{"compound": "tantalum diboride", "space_group": "P6/mmm", "system": "vacancy-assisted Bi migration, substituting for Ta, as a complex with a vacant Ta site", "method": "r2SCAN", "remark": "not checked against measurements; the ideal crystal is unstable in this method", "vacancy–solute binding energy, positive for attraction [eV]": 0.41}
{"compound": "Ni2Si", "space_group": "Pnma", "system": "Hf migration by the vacancy mechanism, on Ni's site, paired with a vacancy of Ni, axes b < a < c", "method": "PBEsol on r²SCAN geometries", "remark": "not checked against measurements", "vacancy–solute binding energy, positive for attraction [eV]": 0.46}